| crystal | symmetry | theory | volume per atom [A^3/atom] |
|---|---|---|---|
| GaInPAs | Cm | GFN1-xTB (tight binding) | 24 |